Simulation summary

Compound	Space group	Case	Method	Remark	Result
ErAsSe	P4/nmm	-	HSE06	4f levels left out	calculated E_gap 0.0 eV
magnesium metaborate	P2₁/c	ion: O, by: vacancy, directions: 1	r²SCAN (on a learned potential's structures, which DFT didn't relax again where its forces were small, with any size correction from that potential's own relaxations)	-	activation energy for oxygen migration by the vacancy mechanism along the most favourable path 1.02 eV